## Ga3Pt4MgSr2 (space group P-4m2, #115), point defect Vac_{Ga}^0 (8-fold site), 40-atom cell
r²SCAN results
mean outward NN displacement Δr around the defect: 0.058 Å
largest host-atom relaxation distance: 0.217 Å

## Cs2TcCl4I2 (space group I4/mmm), neutral Tc vacancy, 36-atom cell
r²SCAN results
mean outward NN displacement Δr around the defect: 0.268 Å
largest host-atom relaxation distance: 1.670 Å